First-principles data

DD-RSH-CAM predicts that Al on Zr's site in HfZrO4 (space group Cmmm) (remark: this method missed its lab check on levels) has a zero-phonon energy for electron capture at a centre of charge 0 of 4.71 eV, a structural relaxation energy after a defect of charge 0 captures an electron of 1.72 eV, an average phonon energy for electron capture in charge state 0 of 52 meV, a lower bound on the Huang–Rhys factor S for electron capture in charge state 0 of 32.9, a classical barrier for nonradiative electron capture in the 0 charge state of 1.30 eV and a peak emission energy E_em for electron capture at charge 0 (if radiative) of 2.99 eV. DFT (r2SCAN) gives a Si dangling bond (back-bonded to one Ge, one O and one Si) with added S near the interface between HfO2/SiO2 and Si0.75Ge0.25(001) strained to the Si lattice (0.6 Å into the Si0.75Ge0.25 from interface 1, its upper (001) face against SiO2) (remark: one site in one model; shallow levels aren't counted; a lower structure may be missing) a stable charge state at the VBM of Si0.75Ge0.25 of 0.00 e and a lowest-energy charge state with the Fermi level at the Si0.75Ge0.25 CBM of -1 e. r²SCAN with spin–orbit coupling + Boltzmann transport with a constant mean free path predicts that Hf3Sb (space group I-4) (after r2SCAN structural relaxation) (remark: not checked against measurements) has a transverse Lorentz-force magnetoresistance Δρ/ρ (mean over three axes, B × MFP = 100 T nm) of 2.7 %, a transverse Lorentz-force magnetoresistance Δρ/ρ (mean over three axes, B × MFP = 1000 T nm) of 65 %, a three-axis-averaged longitudinal orbital magnetoresistance at Bλ = 100 T·nm of 1.1 % and a three-axis-averaged longitudinal orbital magnetoresistance at Bλ = 1000 T·nm of 21 %. HSE06 (partly with r²SCAN force constants) + T-matrix and Boltzmann transport gives a substitutional In atom in diamond (C) (-1 charge state, 1 × 10²⁰ defects per cm³, excluding phonon scattering by free carriers) (remark: the same calculation in r2SCAN missed its lab check on dopants that give free carriers; from a small supercell, whose images affect the defect strongly) a lattice thermal conductivity suppression (1 − κ_L/κ_L,0) at room temperature of 81 % and an excess thermal resistivity at room temperature of 1.6 m K/kW. ωB97M-V//ωB97X-D3(BJ) predicts that the gas-phase fragmentation of precursor ion [Ru(CO)4(OH2)]⁻ (a loose complex) to product ion [Ru(CO)4]⁻ by neutral loss of H2O (remark: not checked against measurements) has a 0 K dissociation energy of 0.32 eV. r²SCAN+rVV10 predicts that aniline adsorbed on β-Si3N4(0001) with 6.0 NH2 and 6.0 NH per nm² (adsorbed as the whole molecule, 0.67 per square nanometre) (remark: not checked against measurements) has an adsorbate binding energy E_b (more negative = stronger binding) of -0.67 eV. rev-vdW-DF2//r²SCAN+rVV10 predicts that the reaction GeH3* → GeH2* + H* (decomposition of an adsorbed fragment; the group's H moves to a surface Si atom that is two bonds from its site, and its Ge atom bonds to a surface Si atom that is bonded to its site) at the two atoms of one dimer (Si-GeH3 and Si-H) on otherwise clean Si(001)-2×1 with its in-plane lattice constant strained by −3.0% (lateral cell area of 2.22 nm²) (remark: not checked against measurements; a bare dimer is flat rather than buckled in some state) has a reaction energy for forming the product at the most favorable site found of -0.97 eV. r²SCAN on HSE06 geometries gives Cr on Al's site in alpha-Al2O3 (space group R-3c) (charge 0, spin 3/2, about C3 symmetry, nucleus: Al with 6 O at 1.85 to 1.97 Å, 2.8 Å from the atom with the most spin, mean of 3 alike) (remark: the isotropic part lacks core polarization) a ²⁷Al isotropic hyperfine coupling constant of 3.65 MHz and an axial part b of the aluminum-27 hyperfine interaction (A∥ = A_iso + 2b) of 0.90 MHz. r²SCAN+rVV10 gives the reaction MoCl5 → MoCl4* + Cl* at a full inhibitor layer of acetylacetone (enol) (bound by Hacac → C5H7O2* + ½ H2; 2.5 per nm²), less one molecule per cell, on clean Ru(0001) (slab cell with a surface area of 1.57 nm²) a Bader charge of the reacting Ru atom at the transition state of -0.04 e, a Bader charge of the reacting Mo atom at the transition state of 1.33 e and a Bader charge of the reacting Cl atom at the transition state of -0.54 e. ωB97M-V//ωB97X-D3(BJ) gives the gas-phase electron-impact dissociative ionization e + Zr(SiH3)Cl3 → ZrCl3⁺ + SiH3 + 2e (remark: not checked against measurements) a minimum energy thermochemically required for the reaction at 0 K of 10.22 eV. r²SCAN-D4//ωB97X-D3(BJ) predicts that the gas-phase dissociative ionization e⁻ + InCl3(OMe2) → InCl3⁺ + Me2O + 2 e⁻ (remark: not checked against measurements) has a minimum energy thermochemically required for the reaction at 0 K of 11.80 eV. r²SCAN-D4//ωB97X-D3(BJ) predicts that the unimolecular gas-phase decomposition of SiF2(OH) to SiF2 + OH (remark: not checked against measurements) has a dissociation energy at 0 K of 3.63 eV. r²SCAN+rVV10 predicts that an isolated slab with 12 metal-atom layers built from bulk P42/nmc HfO2 in the (112) orientation (orientation given in the axes of a 3.6 × 3.6 × 5.2 Å cell, both faces clean, constrained to its original symmetry) (remark: not checked against measurements; keeps its phase only while its symmetry is held) has a surface energy per unit area (mean of both faces) of 2.10 J/m², a ΔE_tot w.r.t. the bulk P21/c phase of 524.3 meV per cation, an E_rel with respect to the lowest minimum located for this film of 85 meV per cation and an absolute vacuum-level difference between the two surfaces of 0.00 eV. rev-vdW-DF2 gives H2 on CO-precovered Mo(110) (7.1 CO/nm²) (lateral cell area: 1.12 nm²) a closest H(ads)–Mo(surf) contact of 1.93 Å and a r(H–H) within the adsorbate of 0.85 Å. HISS predicts that an O vacancy near the interface of SiO2 on polar 4H-SiC surfaces (4.0 Å into the amorphous SiO2 from interface 1, the Si face (0001) of 4H-SiC against SiO2, site bonded to 2 Si) (remark: one site in one model; shallow levels aren't counted) has a thermodynamically stable charge state with E_F at the 4H-SiC valence band maximum of 1 e and an equilibrium charge state at E_F = E_C in 4H-SiC of 0.00 e. r²SCAN with spin–orbit coupling + a Boltzmann size-effect model gives Mo3Al8 (space group C2/m) (grain-boundary-free, perfectly rough surfaces (p = 0), orientationally averaged) (remark: not checked against measurements; its bulk resistivity comes from a calculation that missed its lab check; it has a gap in HSE06, so may be no metal) an electrical resistivity as a 5 nm thin film at 295 K of 786 micro-ohm cm, an electrical resistivity as a 10 nm thin film at 295 K of 549 micro-ohm cm, an electrical resistivity as a 20 nm thin film at 295 K of 409 micro-ohm cm and an electrical resistivity as a 50 nm thin film at 295 K of 309 micro-ohm cm.